Calculated properties

formula  system  theory  remark  result
ruthenium thermal ALD on the Ru(0001) surface by alternating RuCl4 and HCOOH pulses  doses: 10 Pa for 2 s then 100 Pa for 10 s, with 5 s purges  a mean-field microkinetic model on optB88-vdW//rev-vdW-DF2 (worse than guessing on published processes)  this model missed its lab check; no growth of Ru; that may be false, as this functional puts deposition too far uphill  net Ru GPC at 100 °C 0.00 atoms/nm²; net Ru GPC at 200 °C 0.093 atoms/nm²
melt-quenched amorphous InGaZnO4 (quench rate 3 K/ps)  hydroxyl's O at interstitial H (charge +1)  r²SCAN ΔSCF  a learned potential made the glass; without the cell's charged background, about 0.2 eV higher per unit of positive charge; some sites include a lasting rearrangement of the glass  mean O 1s core-level binding-energy shift over 26 sites (relative to the O mean in the defect-free film) 1.27 eV; O 1s core-level shift (CLS) from the mean O 1s BE of the defect-free film, minimum across 26 sites 0.74 eV; O 1s BE shift vs. the defect-free film's O mean (highest of 26 sites) 1.81 eV; O 1s XPS binding energy shift from the oxygen average of the defect-free film, mean of the 4 sites coordinated to 2 In and 1 Zn 1.52 eV; O 1s XPS binding energy shift from the oxygen average of the defect-free film, mean of the 3 sites coordinated to 1 In and 1 Ga 1.17 eV; O 1s XPS binding-energy shift from the element's average in the defect-free film (mean over the 3 sites with a bonding environment of 1 In, 1 Ga and 1 Zn) 1.15 eV
amorphous HfO2 with 6.7 OH per nm²  reaction O-H* + Hf(NMe2)4 → O-Hf(NMe2)3* + HNMe2 (Hf(NMe2)4 = tetrakis(dimethylamido)hafnium), 1.19 nm² cell, gas at 10 Pa  transition-state theory on r²SCAN+rVV10  this method missed its lab check on sticking probabilities; a lower path may exist; includes a rearrangement of the surface; one patch of a glass that a learned potential made; with estimated vibrations  Arrhenius activation energy of the reaction from the adsorbed state at 250 °C 0.12 eV; log10(ν / s⁻¹) of the reaction out of the adsorbed state at 250 °C 12.0; decadic logarithm of the rate coefficient in s⁻¹ for reaction out of the adsorbed state at 250 °C 10.8
alpha-Al2O3  interstitial hydrogen atom paired with a chlorine atom occupying an oxygen lattice site, charge +2, atom: Cl with 3 Al at 2.13 to 2.23 Å and 6 O at 2.64 to 2.71 Å, part of the defect  r2SCAN meta-GGA  -  ground-state Bader charge of Cl -0.86 e